Calculated properties

formula; symmetry; functional; remark; result; expt.
cubic AgCl (100) with a cubic InAs (100) overlayer; -; r2SCAN+rVV10 with HSE06 band edges; -; "valence offset (film less substrate) 1.45 eV; conduction offset (film less substrate) -0.616 eV"; -
orthorhombic PtSi (011)/tetragonal PrOCl (001) junction; -; r2SCAN+rVV10; this method failed a lab check: work of separation; work of separation 0.359 J/m²; -
cubic InP (110) with a γ-Sr2GeSe4 (010) overlayer; -; r2SCAN+rVV10 with HSE06 band edges; -; "valence offset (film less substrate) -0.886 eV; conduction offset (film less substrate) 0.365 eV"; -
Sc2O3; R-3c; r²SCAN; -; "density 3.92 g/cm³; energy above competing phases 37 meV/atom; cohesive energy 7.14 eV/atom"; "Sc2O3 (Ia-3): cohesive energy 7.07 eV per atom (heats of formation); Sc2O3 (cubic, Ia-3): density 3.86 g/cm³ (293 K)"
cubic K2O (110) with a cubic LuNiSb (110) overlayer, lattice match 2; -; r2SCAN+rVV10 with HSE06 band edges; -; "valence offset (film less substrate) 2.28 eV; conduction offset (film less substrate) -0.592 eV"; -
trigonal Sb2Te (0001)/rhombohedral KLaO2 (0001) interface; -; r2SCAN+rVV10 with HSE06 band edges; this method failed a lab check: a barrier's change between two metals on one substrate; "electron barrier 4.42 eV; hole barrier 0.711 eV"; -
R3m MoS2(0001) on R-3c Al2O3(0001), fit 2; -; r2SCAN+rVV10 with HSE06 band edges; -; "valence offset (film less substrate) 1.35 eV; conduction offset (film less substrate) -5.44 eV"; -
rhombohedral Bi4Se3 (0001)/C49 ZrSi2 (001) junction; -; r2SCAN+rVV10; -; "work of separation 0.686 J/m²; shortest distance across 2.83 Å; contact potential -0.0506 eV"; -